Calculated properties

crystal  space group  system  method  remark  net magnetic moment μ [Bohr magnetons per atom]
Fe1 Mn2 Ni1 Pd7 Pt1  Cm, no. 8  -  HSE  -  1.28
ScRuCo2C  P4/mmm  -  OFR2  -  0.20
titanium cobalt phosphide TiCo2P2  P-3m1, no. 164  (11-20)-oriented surface, d_slab = 3.6 Å  r²SCAN  -  0.74
WV2O6  P42/mnm  -  GGA-PBEsol  -  0.39
intermetallic CrRh3(11-20) surface  P-6m2, no. 187  d_slab = 6.6 Å  r²SCAN  doubtful  0.45
B19 TiAu(100) surface  Pmma, no. 51  d_slab = 13.8 Å  HSE12s  doubtful: the cells may be in different spin or electronic states, so their differences needn't come from the stated change  0.82
intermetallic Ni4Al  Imma, no. 74  -  LDA  -  0.09
europium dicarbide(100) surface  I4/mmm, no. 139  d_slab = 3.8 Å  HSE  -  2.33
intermetallic Mn2Fe2PdNi  Amm2, no. 38  -  r²SCAN  -  2.22
yttrium manganese iron germanide YMnFeGe2  -  slab model of the (100) surface, ca. 8 Å thick, outermost manganese exchanged for rhenium  HSE  -  0.85
CaFeO2Br  C2/m  -  GGA-PBEsol  -  0.78
L12 MnPt3(311) surface  Pm-3m, no. 221  d_slab = 3.5 Å  HSE  -  1.33
intermetallic Ni6AgCu  P-1, no. 2  -  HSE  -  0.67
NpRh2Ge2  I4/mmm  (100) surface, 4.0 Å film  r²SCAN  -  0.78
intermetallic FeRuCo8Cu6  Fmmm, no. 69  -  r²SCAN  -  1.21
NbCoNiAl  F-43m  -  r²SCAN  -  0.42
intermetallic CoPd5(100) surface  Cmmm, no. 65  d_slab = 3.8 Å  r²SCAN  -  0.61
intermetallic NpIrSn(10-10) surface  P-62m, no. 189  d_slab = 6.3 Å  LDA  -  1.21
intermetallic Ti2Co(100) surface  I4/mmm, no. 139  d_slab = 11.8 Å  PBEsol+SOC  -  0.16
americium oxychloride(101) surface  P4/nmm, no. 129  d_slab = 13.6 Å  HSE  -  2.00
Fe2Pt4Ni3  C2/m  -  r²SCAN  -  1.15
intermetallic FePtCu3  Cm, no. 8  -  r²SCAN  -  0.62
intermetallic GdCu2In  -  slab model of the (110) surface, ca. 9 Å thick, outermost gadolinium exchanged for lutetium  HSE  -  0.93
HfTi2VSe8  P2/m  -  HISS  -  0.15